First-principles data

LC-ωPBE-D3(BJ)/SMD//B3LYP-D4 run on HBr-induced Ti–N bond rupture in the oxidized titanium nitride surface model Ti(OH)₃-NHTi(OH)₃ under aqueous conditions, pathway with the new ligand coordinating to the metal first, 3 additional explicit waters, preformed etchant complex at 1 mol/L (remark: this method missed its lab check; includes the metal's uptake of water; the metal may hold too few waters; forms with a further bridge, which can be much lower, were left out) finished: Gibbs free energy of association of the separated reactants into the reactant complex at 25 °C = -49.6 kJ/mol, ΔG of the intermediate vs. separated reactants (bond intact, new ligand other than H2O on the metal, 25 °C) = -35.1 kJ/mol, G_rel(TS2) at 25 °C (Ti–N bond rupture, isolated reactants = 0) = -13.1 kJ/mol, Gibbs free energy of the product complex relative to the separated reactants at 25 °C = -79.9 kJ/mol
LC-ωPBE-D3(BJ)/SMD//B3LYP-D4 run on cleavage of the Si–C bond by aqueous HF₂⁻ in the Si(NH₂)₃-CH₂SiH₃ cluster model of SiCN, 3 additional explicit water molecules, 1 M etchant, associative mechanism (remark: this method missed its lab check) finished: Gibbs free energy of association of the separated reactants into the reactant complex at 25 °C = 14.1 kJ/mol, G(TS1) − G(separated reactants) for Si–F formation at 25 °C = 29.1 kJ/mol, Gibbs energy change from the separated reactants to the first intermediate (adduct) at 25 °C = -13.4 kJ/mol, G(TS2) − G(separated reactants) for the Si–O bond-forming and H-transfer step at 25 °C = 73.8 kJ/mol, ΔG of the second intermediate vs. separated reactants (adduct, 25 °C) = -0.6 kJ/mol, Gibbs energy of the third transition state relative to the separated reactants (Si-C breaks and H transfer, 25 °C) = 103.6 kJ/mol
LC-ωPBE-D3(BJ)/SMD//B3LYP-D4 run on aqueous cleavage of the Si-O bond of Si(OH)2-O in the ring Si(OH)2O(Si(OH)2O) (a cluster model of strained SiO2) by OH⁻, 3 additional explicit water molecules, 1 M etchant, associative mechanism (remark: this method missed its lab check) finished: Gibbs free energy of association of the separated reactants into the reactant complex at 25 °C = -32.4 kJ/mol, ΔG_TS1 vs. isolated reactants (Si–O bond making plus 2 H transfers, T = 25 °C) = 6.7 kJ/mol, G(adduct intermediate) − G(separated reactants) at 25 °C = -58.7 kJ/mol, G_rel(TS2) at 25 °C (Si–O bond rupture, isolated reactants = 0) = -54.1 kJ/mol, Gibbs free energy of the product complex relative to the separated reactants at 25 °C = -106.2 kJ/mol
DLPNO-CCSD(T)/CBS//B3LYP-D4 plus ωB97M-V/SMD solvation run on the aqueous cleavage of the Si-O bond of Si(OSiH3)2(OH)-OSiH3 (a cluster model of SiO2) by HF, 3 further explicit waters, etchant at 1 mol/L, associative path (remark: this method missed its lab check) finished: Gibbs free energy of association of the separated reactants into the reactant complex at 25 °C = 36.2 kJ/mol, ΔG_TS1 vs. isolated reactants (Si–F bond making plus 2 H transfers, T = 25 °C) = 72.9 kJ/mol, Gibbs energy change from the separated reactants to the first intermediate (adduct) at 25 °C = 59.4 kJ/mol, ΔG of the second intermediate vs. separated reactants (adduct, 25 °C) = 51.4 kJ/mol, Gibbs free energy of the product complex relative to the separated reactants at 25 °C = 22.0 kJ/mol
ωB97M-V/C-PCM//B3LYP-D4 run on ethylenediamine-assisted hydrolysis of the Si–Si bond in the silicon cluster model Si(SiH₃)(OH)₂-SiH₃ in aqueous solution, 3 additional explicit water molecules, 1 M etchant, associative mechanism (remark: this method missed its lab check) finished: Gibbs free energy of association of the separated reactants into the reactant complex at 25 °C = 5.8 kJ/mol, ΔG_TS1 vs. isolated reactants (Si–O bond making plus 2 H transfers, T = 25 °C) = 52.7 kJ/mol, Gibbs energy change from the separated reactants to the first intermediate (adduct) at 25 °C = 23.9 kJ/mol, Gibbs free energy of TS2 (Si–Si bond cleavage) relative to the separated reactants at 25 °C = 27.0 kJ/mol, Gibbs free energy of the second intermediate (bond cleaved, new group on the central atom) relative to the separated reactants at 25 °C = -2.0 kJ/mol, G(TS3, H transfer) − G(isolated reactants) at 25 °C = 1.1 kJ/mol
ωB97M-V/SMD//B3LYP-D4 run on H₃PO₄-induced Si–C bond scission in SiF₃–CH₃ (low-k OSG cluster model) in water, 3 additional explicit water molecules, 1 M etchant, associative mechanism (remark: this method missed its lab check) finished: Gibbs free energy of association of the separated reactants into the reactant complex at 25 °C = 31.7 kJ/mol, G(TS1) − G(separated reactants) for Si–O formation at 25 °C = 41.6 kJ/mol, G(adduct intermediate) − G(separated reactants) at 25 °C = 40.1 kJ/mol, Gibbs energy of the second transition state relative to the separated reactants (Si-O forms, Si-C breaks and H transfer, 25 °C) = 161.1 kJ/mol, Gibbs free energy of the product complex relative to the separated reactants at 25 °C = -42.2 kJ/mol
LC-ωPBE-D3(BJ)/SMD//B3LYP-D4 run on the aqueous cleavage of the Si-N bond of SiF-NH at a corner of the cage Si4(NH)6, whose other corners bear H (a cluster model of silicon nitride) by acid hydrolysis with H3O⁺, 3 further explicit waters, etchant at 1 mol/L, associative path (remark: this method missed its lab check) finished: Gibbs free energy of association of the separated reactants into the reactant complex at 25 °C = -5.7 kJ/mol, G(TS1) − G(separated reactants) for Si–O formation at 25 °C = 12.4 kJ/mol, G(adduct intermediate) − G(separated reactants) at 25 °C = -24.5 kJ/mol, ΔG_TS2 (Si-N breaking + 3 H transfers, T = 25 °C, relative to the free reactants) = -18.8 kJ/mol, Gibbs free energy of the product complex relative to the separated reactants at 25 °C = -124.1 kJ/mol
DLPNO-CCSD(T)/CBS//B3LYP-D4 plus ωB97M-V/SMD solvation run on aqueous oxidation of the Si-Si bond of SiH2-SiH2 in the ring SiH2(SiH2)3 (a cluster model of amorphous silicon) by H2O2, microsolvated by 3 additional waters, 1 mol/L etchant, concerted oxidation (remark: this method missed its lab check) finished: Gibbs free energy of association of the separated reactants into the reactant complex at 25 °C = 30.8 kJ/mol, Gibbs energy of the transition state relative to the separated reactants (2 Si-O bonds form, Si-Si breaks, O-O breaks and 3 H transfers, 25 °C) = 114.7 kJ/mol, Gibbs free energy of the product complex relative to the separated reactants at 25 °C = -505.7 kJ/mol
PBE0-D3(BJ)/SMD//B3LYP-D4 run on cleavage of the Si–O bond by aqueous HF₂⁻ in the Si(OH)₃-OSiH₃ cluster model of SiO₂, no further explicit waters, etchant at 1 mol/L, associative path (remark: this method missed its lab check; with so few waters the separated reactants lie too high, so the etchant seems too reactive) finished: Gibbs free energy of association of the separated reactants into the reactant complex at 25 °C = -9.1 kJ/mol, G(TS1) − G(separated reactants) for Si–F formation at 25 °C = 31.2 kJ/mol, G(adduct intermediate) − G(separated reactants) at 25 °C = 17.9 kJ/mol, free energy of the second transition state (Si–O bond breaking and hydrogen transfer) with respect to the isolated reactants at 25 °C = 31.7 kJ/mol, Gibbs free energy of the product complex relative to the separated reactants at 25 °C = -5.8 kJ/mol
ωB97M-V/SMD//B3LYP-D4 run on wet-etch step in which H₃PO₄ in water breaks the Si-O bond of the SiO₂ cluster model Si(OH)₃-OSiH₃, 3 additional explicit water molecules, 1 M etchant, associative mechanism (remark: this method missed its lab check) finished: Gibbs free energy of association of the separated reactants into the reactant complex at 25 °C = 27.3 kJ/mol, G(TS1) − G(separated reactants) for Si–O formation at 25 °C = 48.9 kJ/mol, Gibbs energy change from the separated reactants to the first intermediate (adduct) at 25 °C = 46.4 kJ/mol, ΔG of the second intermediate vs. separated reactants (adduct, 25 °C) = 69.3 kJ/mol, Gibbs free energy of the product complex relative to the separated reactants at 25 °C = 31.4 kJ/mol
ωB97M-V/C-PCM//B3LYP-D4 run on the aqueous cleavage of the In-P bond of In(OH)2(H2O)-PH2 (a cluster model of InP) by HCl, 3 further explicit waters, etchant at 1 mol/L, its parts already together, a path on which the metal first binds the new group (remark: this method missed its lab check; includes the metal's uptake of water; the metal may hold too few waters) finished: Gibbs free energy of association of the separated reactants into the reactant complex at 25 °C = -54.8 kJ/mol, G(TS1) − G(separated reactants) for In–Cl formation at 25 °C = -56.4 kJ/mol, ΔG of the first intermediate (bond unbroken, new non-aqua ligand on the metal) vs. separated reactants at 25 °C = -92.0 kJ/mol, relative Gibbs energy of TS2 (hydrogen transfer, 25 °C, separated reactants as zero) = 5.0 kJ/mol, Gibbs energy of the 2nd intermediate with respect to the infinitely separated reactants at 25 °C (bond retained, new group other than water coordinated to the metal) = -65.6 kJ/mol, free energy at 25 °C of the third activated complex (cleavage of the In-P bond) with the separated reactants taken as zero = -59.6 kJ/mol
ωB97M-V/C-PCM//B3LYP-D4 run on aqueous cleavage of the Si-O bond of SiF3-OSi(CH3)3 (a cluster model of a silylated oxide or low-k film) by acid hydrolysis with H3O⁺, 3 additional explicit water molecules, 1 M etchant, associative mechanism (remark: this method missed its lab check) finished: Gibbs free energy of association of the separated reactants into the reactant complex at 25 °C = 48.4 kJ/mol, Gibbs energy change from the separated reactants to the first intermediate (adduct) at 25 °C = 72.5 kJ/mol, relative Gibbs energy of TS2 (hydrogen transfer, 25 °C, separated reactants as zero) = 92.3 kJ/mol, ΔG of the second intermediate vs. separated reactants (adduct, 25 °C) = 88.0 kJ/mol, G(TS3, H transfer) − G(isolated reactants) at 25 °C = 85.5 kJ/mol, Gibbs free energy of the product complex relative to the separated reactants at 25 °C = 67.0 kJ/mol